When Cu2GaBS4 (space group I-4, #82) is calculated with revPBE0 (remark: doubtful: it includes the strain energy of another functional's geometry), the mixing enthalpy with respect to I-42d CuBS2 and I-42d CuGaS2 is 8.005 meV/atom.